Calculated properties

ZnFeAlO4 (space group Imma) (at 300 kelvin) was studied in r2SCAN+U, where its κ_lat (a axis) equals 22 W/m·K, its lattice contribution to the b-axis thermal conductivity equals 22 W/m·K and its lattice part of the thermal conductivity along c equals 22 W/m·K.
BaCo(SeO3)2 (space group Pnma) (at 300 kelvin) was studied in r2SCAN+U, where its lattice thermal conductivity κL equals 1.7 W/m·K, its monoisotopic lattice thermal conductivity equals 1.7 W/m·K, its lattice contribution to the thermal conductivity with 100 nm grains equals 1.4 W/m·K, its lattice heat diffusivity equals 0.77 mm²/s, its constant-volume volumetric heat capacity ρc_v equals 2.16 MJ/(m³ K) and its heat-capacity-weighted relative anharmonic linewidth (% of phonon frequency) equals 4.2.
Cd3(BO3)2 (space group Pnnm) (at 600 kelvin) was studied in r²SCAN, where its lattice thermal conductivity κL equals 1.9 W/m·K, its monoisotopic lattice thermal conductivity equals 2.0 W/m·K, its lattice contribution to the thermal conductivity with 100 nm grains equals 1.6 W/m·K, its lattice heat diffusivity equals 0.63 mm²/s, its constant-volume volumetric heat capacity ρc_v equals 3.07 MJ/(m³ K) and its heat-capacity-weighted relative anharmonic linewidth (% of phonon frequency) equals 6.7.
Y3ONTe2 (space group Pnma) (at 300 kelvin) was studied in r²SCAN, where its lattice thermal conductivity κL equals 2.7 W/m·K, its monoisotopic lattice thermal conductivity equals 2.7 W/m·K, its lattice contribution to the thermal conductivity with 100 nm grains equals 2.1 W/m·K, its lattice heat diffusivity equals 1.7 mm²/s, its constant-volume volumetric heat capacity ρc_v equals 1.56 MJ/(m³ K) and its heat-capacity-weighted relative anharmonic linewidth (% of phonon frequency) equals 1.4.
Ba2AlTaO6 (space group R-3m) (at 300 K) was studied in r²SCAN, where its lattice thermal conductivity κL equals 5.0 W/m·K, its monoisotopic lattice thermal conductivity equals 5.0 W/m·K, its lattice contribution to the thermal conductivity with 100 nm grains equals 3.5 W/m·K, its lattice heat diffusivity equals 2.1 mm²/s, its constant-volume volumetric heat capacity ρc_v equals 2.42 MJ/(m³ K) and its heat-capacity-weighted relative anharmonic linewidth (% of phonon frequency) equals 1.9.
Sr2Zr3O8 (space group C2/m) (at 300 kelvin) was studied in r²SCAN, where its lattice thermal conductivity κL equals 6.5 W/m·K, its monoisotopic lattice thermal conductivity equals 6.5 W/m·K, its lattice contribution to the thermal conductivity with 100 nm grains equals 4.0 W/m·K, its lattice heat diffusivity equals 3.0 mm²/s, its constant-volume volumetric heat capacity ρc_v equals 2.14 MJ/(m³ K) and its heat-capacity-weighted relative anharmonic linewidth (% of phonon frequency) equals 2.2.
Within r2SCAN+rVV10, CdCl2-type CdBr2 (space group R-3m) (at 300 kelvin) is found to have a lattice thermal conductivity κL of 1.9 W/m·K, a monoisotopic lattice thermal conductivity of 1.9 W/m·K, a lattice contribution to the thermal conductivity with 100 nm grains of 1.5 W/m·K, a lattice heat diffusivity of 1.4 mm²/s, a constant-volume volumetric heat capacity ρc_v of 1.41 MJ/(m³ K) and a heat-capacity-weighted relative anharmonic linewidth (% of phonon frequency) of 4.3.
Within r²SCAN, CsNaHfO3 (space group Cmcm) (at 300 kelvin) is found to have a lattice thermal conductivity κL of 4.0 W/m·K, a monoisotopic lattice thermal conductivity of 4.0 W/m·K, a lattice contribution to the thermal conductivity with 100 nm grains of 3.0 W/m·K, a lattice heat diffusivity of 2.0 mm²/s, a constant-volume volumetric heat capacity ρc_v of 2.01 MJ/(m³ K) and a heat-capacity-weighted relative anharmonic linewidth (% of phonon frequency) of 2.2.
MgZnSi2P4 (space group I-4) (at 300 kelvin) was studied in r²SCAN, where its κ_lat (a axis) equals 19 W/m·K, its lattice contribution to the b-axis thermal conductivity equals 19 W/m·K and its lattice part of the thermal conductivity along c equals 20 W/m·K.
Within r²SCAN, CrB-type VB (at 600 kelvin) (remark: metallic, and in good metals electrons carry most of the heat; by r2SCAN, their part is 73 W/(m K) at 300 K; the lattice part leaves out scattering by electrons, so may be too high) is found to have a κ_lat (a axis) of 64 W/m·K, a lattice contribution to the b-axis thermal conductivity of 56 W/m·K and a lattice part of the thermal conductivity along c of 70 W/m·K.
Mg2SeS (space group I-42d) (at 600 K) was studied in r²SCAN, where its lattice thermal conductivity κL equals 6.4 W/m·K, its monoisotopic lattice thermal conductivity equals 6.5 W/m·K, its lattice contribution to the thermal conductivity with 100 nm grains equals 4.1 W/m·K, its lattice heat diffusivity equals 3.9 mm²/s, its constant-volume volumetric heat capacity ρc_v equals 1.65 MJ/(m³ K) and its heat-capacity-weighted relative anharmonic linewidth (% of phonon frequency) equals 1.9.
SrLaMgTaO6 (space group Pc) (at 300 kelvin) was studied in r²SCAN, where its κ_lat (a axis) equals 3.7 W/m·K, its lattice contribution to the b-axis thermal conductivity equals 3.1 W/m·K and its lattice part of the thermal conductivity along c equals 3.6 W/m·K.